First-principles data

ZnNiCoGe [F-43m], Ge<sub>Ni</sub> (q = 0) defect, 32-atom cell / DFT (r2SCAN) / density of states within about 0.4 eV of the Fermi level: 0.382 states/eV per atom / spin polarisation near the Fermi level: -26.99 % / net spin moment of the cell: 11.73 μB / largest spin moment on one atom: 1.326 μB
Ga<sub>2</sub>Mn<sub>2</sub>Sc<sub>2</sub>C [C2/m] / DFT (r2SCAN) / lattice constant a: 10.40 Å / lattice constant b: 3.301 Å / lattice constant c: 7.007 Å / density: 5.797 g/cm³ / mean distance to the nearest neighbour: 2.139 Å / β of the conventional cell: 123.3 °
Al<sub>5</sub>InN<sub>3</sub>As<sub>3</sub> [Cm], V<sub>As</sub> (q = 0) defect (site 1 of 3), 36-atom cell, from the pure elements / r2SCAN+D3(BJ) (remark: doubtful: it includes the strain energy of another functional's geometry) / defect formation energy: 2.35 eV
orthorhombic copper germanate, ultrathin sheet, 1 layer / rVV10+SOC (remark: not the ground state; doubtful) / work function: 6.47 eV